DFT results

Q: What does RPBE//rev-vdW-DF2 give for SiI3CH3(ads) → SiI2CH3(ads) + I(ads) on Si-terminated C54-phase TiSi2(111) (remark: not checked against measurements)?
A: The reaction energy relative to isolated adsorbed species, without coadsorbate interactions is -0.81 eV.

Q: What does ωB97X-D3(BJ) give for the formation of Co(CH2CHCH2)(SiH2Cl)Cl(CO)2 from Co(CH2CHCH2)(CO)2 and SiH2Cl2 by gas-phase oxidative addition (remark: a species has a lower, rearranged form)?
A: The 298 K reaction entropy at 1 bar is -180.0 J/(mol K) and the ZPE contribution to the enthalpy of reaction is 7.9 kJ mol⁻¹.